* GdRh2B2C (I4/mmm, #139): DFT-r2SCAN electrons per atom (filled shells, Gd 5d) 1.7, band centre from the Fermi level (filled shells, Gd 5d) -3.22 eV, electrons per atom (filled shells, Gd 4f) 7.1, band centre from the Fermi level (filled shells, Gd 4f) -4.96 eV, electrons per atom (filled shells, Rh 4d) 8.2, band centre from the Fermi level (filled shells, Rh 4d) -2.64 eV
* Ba2ZnTeSe5 (Cmc2_1, #36): r2SCAN+rVV10 electrons per atom (filled shells, Te 5p) 3.2, electrons per atom (filled shells, Se 4p) 5.0, band centre from the valence band top (filled shells, Se 4p) -1.86 eV
* Ba2Sc3Sn4 (P21/c): DFT-r2SCAN electrons per atom (filled shells, Sn 5p) 3.5, band centre from the Fermi level (filled shells, Sn 5p) -1.92 eV
* Ca2Ni3PdSb4 (P-4m2, #115): DFT-r2SCAN electrons per atom (filled shells, Sb 5p) 3.9, band centre from the Fermi level (filled shells, Sb 5p) -3.62 eV
* IrGaAl (Pnma, #62): DFT-r2SCAN electrons per atom (filled shells, Ir 5d) 8.1, band centre from the Fermi level (filled shells, Ir 5d) -3.27 eV, electrons per atom (filled shells, Ga 4s) 1.0, band centre from the Fermi level (filled shells, Ga 4s) -7.60 eV, electrons per atom (filled shells, Ga 4p) 2.2, band centre from the Fermi level (filled shells, Ga 4p) -4.65 eV
* Ag2AsSe5 (P1, #1): r2SCAN+rVV10 electrons per atom (filled shells, Ag 4d) 9.8, band centre from the Fermi level (filled shells, Ag 4d) -4.00 eV, electrons per atom (filled shells, As 4s) 1.8, band centre from the Fermi level (filled shells, As 4s) -10.89 eV, electrons per atom (filled shells, As 4p) 2.9, electrons per atom (filled shells, Se 4p) 4.3
* C7H9Cl4Hg2NO (P-1, #2): r2SCAN+rVV10 electrons per atom (filled shells, C 2p) 2.8, band centre from the valence band top (filled shells, C 2p) -4.54 eV, electrons per atom (filled shells, O 2p) 4.8, band centre from the valence band top (filled shells, O 2p) -3.35 eV, electrons per atom (filled shells, Cl 3p) 5.6, band centre from the valence band top (filled shells, Cl 3p) -1.49 eV
* La2MgAg3Sn4 (P-4m2, #115): DFT-r2SCAN electrons per atom (filled shells, Sn 5s) 1.5, band centre from the Fermi level (filled shells, Sn 5s) -7.54 eV, electrons per atom (filled shells, Sn 5p) 3.2, band centre from the Fermi level (filled shells, Sn 5p) -2.64 eV
* Ca3Sn2O7 (Cmc21): DFT-r2SCAN electrons per atom (filled shells, Sn 5s) 0.7, band centre from the valence band top (filled shells, Sn 5s) -6.10 eV, electrons per atom (filled shells, Sn 5p) 0.9, band centre from the valence band top (filled shells, Sn 5p) -3.23 eV, electrons per atom (filled shells, O 2p) 5.2, band centre from the valence band top (filled shells, O 2p) -1.37 eV
* CaYCo4Ge4 (P4/mmm, #123): DFT-r2SCAN electrons per atom (filled shells, Ge 4p) 3.2, band centre from the Fermi level (filled shells, Ge 4p) -3.52 eV
* YZr2Ga9 (P4/mmm): DFT-r2SCAN electrons per atom (filled shells, Ga 4p) 2.0, band centre from the Fermi level (filled shells, Ga 4p) -3.93 eV
* Ta5WAs2 (Immm, #71): DFT-r2SCAN electrons per atom (filled shells, Ta 5d) 4.0, band centre from the Fermi level (filled shells, Ta 5d) -2.41 eV, electrons per atom (filled shells, W 5d) 4.9, band centre from the Fermi level (filled shells, W 5d) -2.25 eV, electrons per atom (filled shells, As 4s) 1.5, band centre from the Fermi level (filled shells, As 4s) -12.25 eV
* K5PaO5 (C2/m, #12): DFT-r2SCAN electrons per atom (filled shells, O 2p) 5.0, band centre from the valence band top (filled shells, O 2p) -1.10 eV
* K2Na(CO3)(HCO3)·2H2O (Pnma, #62): r2SCAN+rVV10 electrons per atom (filled shells, O 2p) 4.9, band centre from the valence band top (filled shells, O 2p) -3.24 eV
* CrNbF6 (P-1, #2): r2SCAN+U electrons per atom (filled shells, Cr 3d) 4.2, band centre from the valence band top (filled shells, Cr 3d) -1.98 eV, electrons per atom (filled shells, Nb 4d) 2.5, band centre from the valence band top (filled shells, Nb 4d) -5.43 eV, electrons per atom (filled shells, F 2p) 5.6, band centre from the valence band top (filled shells, F 2p) -6.65 eV
* EuPdPtAl2 (P4/nmm, #129): DFT-r2SCAN electrons per atom (filled shells, Eu 5d) 1.7, band centre from the Fermi level (filled shells, Eu 5d) -3.14 eV, electrons per atom (filled shells, Eu 4f) 6.8, band centre from the Fermi level (filled shells, Eu 4f) -0.36 eV, electrons per atom (filled shells, Pd 4d) 9.3, band centre from the Fermi level (filled shells, Pd 4d) -3.70 eV
* NiIr2Se4 (Fd-3m): DFT-r2SCAN electrons per atom (filled shells, Ni 3d) 8.8, band centre from the Fermi level (filled shells, Ni 3d) -1.54 eV, electrons per atom (filled shells, Ir 5d) 7.7, band centre from the Fermi level (filled shells, Ir 5d) -2.91 eV, electrons per atom (filled shells, Se 4p) 4.3, band centre from the Fermi level (filled shells, Se 4p) -4.41 eV
* RhPd (R-3m): DFT-r2SCAN electrons per atom (filled shells, Rh 4d) 8.1, band centre from the Fermi level (filled shells, Rh 4d) -3.01 eV, electrons per atom (filled shells, Pd 4d) 9.2, band centre from the Fermi level (filled shells, Pd 4d) -2.83 eV
* Rb2NiPdCl6 (Fm-3m, #225): r2SCAN+U electrons per atom (filled shells, Cl 3p) 5.6, band centre from the valence band top (filled shells, Cl 3p) -2.11 eV
* Zr2NiIn5 (P4_2/mnm, #136): DFT-r2SCAN electrons per atom (filled shells, In 5p) 2.1, band centre from the Fermi level (filled shells, In 5p) -3.09 eV
* ordered Sr0.5Ca0.5S (P4/nmm, #129): r2SCAN+rVV10 electrons per atom (filled shells, S 3p) 5.5, band centre from the valence band top (filled shells, S 3p) -1.25 eV
* GdYS3 (Pnma, #62): DFT-r2SCAN electrons per atom (filled shells, Gd 5d) 1.8, electrons per atom (filled shells, Gd 4f) 7.1, band centre from the valence band top (filled shells, Gd 4f) -4.70 eV, electrons per atom (filled shells, Y 4d) 1.8, electrons per atom (filled shells, S 3p) 4.7, band centre from the valence band top (filled shells, S 3p) -2.22 eV
* C30H24F6N8O8S2Zn (P-1, #2): r2SCAN+rVV10 electrons per atom (filled shells, F 2p) 5.1, band centre from the valence band top (filled shells, F 2p) -6.63 eV
* PdRhGeO6 (P4_2nm, #102): DFT-r2SCAN electrons per atom (filled shells, Pd 4d) 7.8, band centre from the valence band top (filled shells, Pd 4d) -4.56 eV, electrons per atom (filled shells, Rh 4d) 6.9, band centre from the valence band top (filled shells, Rh 4d) -3.60 eV, electrons per atom (filled shells, Ge 4s) 0.6, band centre from the valence band top (filled shells, Ge 4s) -8.82 eV
* CsRb2MnH6 (Fm-3m, #225): DFT-r2SCAN electrons per atom (filled shells, H 1s) 1.4, band centre from the Fermi level (filled shells, H 1s) -4.41 eV
* ZnVMoO4 (C2/c): r2SCAN+U electrons per atom (filled shells, O 2p) 5.1, band centre from the valence band top (filled shells, O 2p) -4.71 eV
* SrCaGa4O8 (Imm2): DFT-r2SCAN electrons per atom (filled shells, Ga 4s) 0.5, band centre from the valence band top (filled shells, Ga 4s) -5.25 eV, electrons per atom (filled shells, Ga 4p) 0.8, band centre from the valence band top (filled shells, Ga 4p) -3.01 eV, electrons per atom (filled shells, O 2p) 5.1, band centre from the valence band top (filled shells, O 2p) -1.85 eV
* Pu4PI5 (C2/m, #12): r2SCAN+U electrons per atom (filled shells, Pu 6d) 1.9, electrons per atom (filled shells, Pu 5f) 5.7, band centre from the Fermi level (filled shells, Pu 5f) -1.12 eV, electrons per atom (filled shells, P 3p) 3.6, band centre from the Fermi level (filled shells, P 3p) -3.00 eV, electrons per atom (filled shells, I 5p) 5.1
* TcBr4 (technetium tetrabromide) (Pbca, #61): r2SCAN+rVV10 electrons per atom (filled shells, Tc 4d) 5.4, band centre from the valence band top (filled shells, Tc 4d) -2.81 eV, electrons per atom (filled shells, Br 4p) 5.2, band centre from the valence band top (filled shells, Br 4p) -2.27 eV
* CsAuSiS3 (C2/m): r2SCAN+rVV10 electrons per atom (filled shells, Cs 5p) 6.0, band centre from the valence band top (filled shells, Cs 5p) -7.89 eV, electrons per atom (filled shells, Au 5d) 9.6, band centre from the valence band top (filled shells, Au 5d) -2.97 eV, electrons per atom (filled shells, Si 3p) 2.2, electrons per atom (filled shells, S 3p) 4.7
* Ti4RhPd (Cmmm): DFT-r2SCAN electrons per atom (filled shells, Ti 3d) 2.9, band centre from the Fermi level (filled shells, Ti 3d) -1.58 eV, electrons per atom (filled shells, Rh 4d) 8.3, band centre from the Fermi level (filled shells, Rh 4d) -3.26 eV, electrons per atom (filled shells, Pd 4d) 9.2, band centre from the Fermi level (filled shells, Pd 4d) -4.23 eV
* C6H12CaCoO12 (C2/c, #15): r2SCAN+U+rVV10 electrons per atom (filled shells, Co 3d) 7.2, band centre from the valence band top (filled shells, Co 3d) -1.94 eV, electrons per atom (filled shells, H 1s) 0.4, band centre from the valence band top (filled shells, H 1s) -6.42 eV, electrons per atom (filled shells, C 2p) 2.2, band centre from the valence band top (filled shells, C 2p) -5.78 eV